Computed values

Task: estimate the PET-MAD-S 1.6 (machine-learned potential) result for the (110) surface of LaYAg2 (space group Fm-3m) (5.2 Å film).
Answer: specific surface energy 0.87 J/m²